DFT-HSE06 run on Ba2LaNbO6 in C2/m, Ga substituting for Nb, 1 in 4 finished: calculated widest gap near the Fermi level = 3.173 eV, calculated gap between filled and empty levels = 0.547 eV, net spin moment of the cell = 2 μB, largest spin moment on one atom = 0.372 μB